According to DFT-HSE06, a neutral Sn vacancy in Cs2SnBrI3 (Immm) (35-atom cell) has a calculated largest eigenvalue gap in the neighborhood of the Fermi level of 2.156 eV and a highest spin magnetic moment among all atomic sites of 0.001 Bohr magnetons.